With rSCAN, we obtain for rhombohedral Ti5Si (R32) (at 5 GPa) a density of states within about 0.2 eV of the Fermi level of 0.796 states/eV per atom.

Calculations on tetragonal Ta3Ir4Ti (P4/mmm) with PBEsol yield a density of states within about 0.2 eV of the Fermi level of 0.729 states/eV per atom.

With PBEsol, we obtain for W2B (I4/mcm) (-2.25% uniaxial strain along [001], other dimensions held) a density of states within about 0.2 eV of the Fermi level of 0.580 states/eV per atom, an energy relative to the unstrained cell of 11.40 meV/atom and a uniaxial stress, positive in tension of -13.53 GPa.

With SOGGA, we obtain for tetragonal Ta2MnNi (P4/mmm) (keeping the Ta2MnRu lattice) a density of states within about 0.2 eV of the Fermi level of 0.987 states/eV per atom and a mean Fermi velocity of 3.010 10⁵ m/s.

Calculations on L10 NbIr (-2.4% biaxial strain in (100), no Poisson relaxation) with PBEsol yield a density of states within about 0.2 eV of the Fermi level of 0.745 states/eV per atom, a mean Fermi velocity of 6.623 10⁵ m/s, an energy relative to the unstrained cell of 42.20 meV/atom and a mean in-plane stress, positive in tension of -18.73 GPa.

With PBEsol, we obtain for tetragonal Sc3TiPd4 (I4/mmm) (ε_biax = +2% in the (001) plane) a density of states within about 0.2 eV of the Fermi level of 0.973 states/eV per atom, an energy relative to the unstrained cell of 4.972 meV/atom and a mean in-plane stress, positive in tension of 2.514 GPa.

With PBEsol, we obtain for monoclinic Cu2AgSn6 (C2/m) a density of states within about 0.2 eV of the Fermi level of 0.385 states/eV per atom.

Calculations on monoclinic SnVS3Se (Pm) with LDA yield a density of states within about 0.2 eV of the Fermi level of 0.535 states/eV per atom, a spin polarisation near the Fermi level of 53.47 % and a largest spin moment on one atom of 0.739 μB.